Calculated properties

Task: estimate the PBE0 result for triclinic ordered AgIn$_{0.5}$Al$_{0.5}$S$_{0.5}$Se$_{1.5}$ in P1.
Answer: calculated electronic band gap 2.40 eV

Q: What does HSE06+D3 give for rhombohedral CBrAs in R3m ((0001) plane strained biaxially by -1.5%, remaining dimensions unchanged)?
A: The calculated electronic band gap is 3.94 eV.

Task: estimate the r2SCAN result for tetragonal zinc selenide ZnSe in P4$_{2}$/mnm.
Answer: calculated electronic band gap 2.00 eV
As measured, ZnSe (F-43m) has a band gap of 2.7 eV (p-type).

Q: What does r2SCAN give for tetragonal intermetallic Ti$_{6}$Fe$_{2}$Co$_{3}$Ir in I4mm (-4.5% (110) biaxial strain)?
A: The calculated electronic band gap is 0.00 eV.

Task: estimate the r2SCAN+SOC result for cubic tin mercury sulfide SnHg$_{3}$S$_{4}$ in P$\bar{4}$3m (+1% (001) biaxial strain).
Answer: calculated electronic band gap 0.48 eV

Task: estimate the HSE06 result for Cu4Cd2Ge2SeSTe6 in Cm (-1.5% biaxial strain in the (001) plane).
Answer: calculated electronic band gap 0.81 eV

Task: estimate the MS0 result for rhombohedral silver bismuth telluride AgBiTe$_{2}$ in R$\bar{3}$m (P$\bar{3}$m1 before relaxation).
Answer: calculated electronic band gap 0.00 eV
When AgBiTe2 (rocksalt (B1), Fm-3m) is measured, the band gap is 0.3 eV.

Q: What does LDA give for monoclinic Ge$_{2}$PbSe$_{2}$Te$_{2}$ in C2/m?
A: The calculated electronic band gap is 0.00 eV.

Q: What does GW (G0W0 from r2SCAN) give for RuO4 in C2/c?
A: The calculated electronic band gap is 4.82 eV.

Task: estimate the LDA result for tetragonal Cs$_{2}$TeCl$_{4}$Br$_{2}$ in I4/mmm.
Answer: calculated electronic band gap 1.86 eV

Task: estimate the HSE06 result for trigonal Sc$_{3}$Sb$_{2}$Te in P$\bar{3}$m1 (lattice parameters set to Y$_{3}$Sb$_{2}$Te values).
Answer: calculated electronic band gap 0.00 eV

Task: estimate the B3PW91 result for cubic perovskite TlMnF$_{3}$ (uniaxial strain ε = -2% along [001]).
Answer: calculated electronic band gap 4.35 eV

Task: estimate the HSE06 result for monoclinic intermetallic Ir$_{3}$Rh$_{3}$Pt$_{2}$Al$_{8}$ in C2/m.
Answer: calculated electronic band gap 0.00 eV

Task: estimate the r2SCAN result for cubic rhodium bismuth selenide RhBiSe in P2$_{1}$3 (at 3 GPa).
Answer: calculated electronic band gap 0.46 eV

Task: estimate the PBEsol+D3(BJ) result for monoclinic sodium aluminum arsenide Na$_{2}$Al$_{2}$As$_{3}$ in P2$_{1}$/c ((010) plane strained biaxially by +2.4%, remaining dimensions unchanged).
Answer: calculated electronic band gap 1.21 eV

Q: What does HISS give for tetragonal Ni$_{8}$B$_{3}$C in P422?
A: The calculated electronic band gap is 0.00 eV.